Crystal, Space group, Case, Method, Remark, Result
"SiMe3(NEt2) adsorbed on Si(100)-(2×1), with one Cl on each dimer atom", -, "non-dissociative adsorption, θ = 0.85 nm⁻²", rev-vdW-DF2//r2SCAN+rVV10, "not checked against measurements; the gap nearly closes, so it's sensitive to the cell and method", "energy of adsorption, negative when adsorption is favorable -0.49 eV"
amorphous HfO2, -, "reaction Hf-O + NH3 → Hf-NH2 + H-O of one molecule with one Hf-O bond, at one 2.2 Å bond picked as typical, with the attacked Hf bonded to 6 O, and the leaving O to 4 Hf at angles of 99°, 102° and 105° to the bond", r2SCAN+rVV10, a learned potential made the glass; the attacked bond doesn't fully break, calculated HOMO–LUMO gap of the transition-state cell at Γ 3.45 eV; calculated supercell band gap at Γ in the product state 4.20 eV
molybdenum, "Im-3m, #229", "under uniaxial tension along [110], all other stress components relaxed", DFT (r2SCAN), past the first instability in r2SCAN, volumetric strain at a tensile strain of 37.5% 21.8 %
B2 ScAg, -, at the r2SCAN equilibrium geometry, LAK, -, average Fermi velocity 6.07 ×10⁵ m/s
beta-gallia, -, "nearest-neighbor V_Ga–Al_Ga pair, charge -1, spin 1, on the Ga site with 4 O at a mean 1.84 Å and the Ga site with 4 O at a mean 1.84 Å, about C2h symmetry, nucleus: Al with 6 O at 1.91 to 1.98 Å, part of the defect, 3.73 Å from the atom with the most spin", PBEsol on HSE06 geometries, -, e²qQ/h of ²⁷Al 5.62 MHz; integrated spin magnetization in the atom's Voronoi volume -0.001 electrons
CH3C(CH)NH2(a) → CH3C(C)NH2(a) + H(a) on the Rh(111) facet, -, -, r2SCAN+rVV10//rev-vdW-DF2, not checked against measurements; the slab's lower magnetic state isn't used, ΔE_rxn (species adsorbed separately) -0.23 eV
carborundum, "F-43m, #216", "C primary knock-on atom (PKA), PKA bonded to 4 Si, 184-atom supercell, 0 K, recoil along [1 0.08 0.09], 55° from the direction to a bonded neighbor, impact parameter 0.5 Å relative to the C atom 4.3 Å ahead", r2SCAN molecular dynamics, not checked against measurements; from the kinematics of one head-on collision with a free atom, "minimum xenon ion kinetic energy to reach the recoil threshold for any stable defect 70.3 eV; knock-on threshold Eth (incident electron energy, any stable defect) 107 keV"
amorphous 4:1:1 indium-gallium-zinc oxide, -, "O atom (neighbours Ga at 1.88 Å (which has 4 O), In at 2.10 Å (5 O), In at 2.11 Å (4 O); 2.62 Å from the defect) at an O vacancy (charge 0; the missing O was bonded to 4 In; nearest metals In at 1.7 Å, In at 1.9 Å, In at 2.4 Å, In at 2.7 Å and In at 3.5 Å), broadening width 1 eV, energies corrected to reproduce the experimental peak in ZnO", r2SCAN with a full core hole, such values missed their lab check; a learned potential made the glass, photon energy at which the O K-edge absorption cross section first reaches 0.25 Mb 531.85 eV; centroid energy of the O K-edge absorption spectrum between 528 and 548 eV 538.22 eV; location of the 1st of 2 maxima in the O K-edge absorption cross-section 534.9 eV; O K-edge NEXAFS peak energy (2nd peak out of 2) 545.4 eV